Computed values

With r2SCAN meta-GGA, we obtain for AgCaLaPd (Amm2, #38) an electron-phonon interaction constant lambda of 0.372 and a 300 K electron mean free path of 5.725 nm.

Calculations on Rh<sub>2</sub>W (Cmcm, #63) with r2SCAN meta-GGA yield an electron-phonon interaction constant lambda of 0.447 and a 300 K electron mean free path of 4.748 nm.

Calculations on AgCuMgY (F-43m, #216) with DFT (PBEsol) (remark: doubtful: two programs disagree under PBEsol) yield an electron-phonon interaction constant lambda of 0.656.

Calculations on HfN<sub>4</sub>TaTi<sub>2</sub> (Pmm2, #25) (on the lattice of HfZrTi2N4) with DFT (PBEsol) yield an electron-phonon interaction constant lambda of 0.473 and a 300 K electron mean free path of 5.177 nm.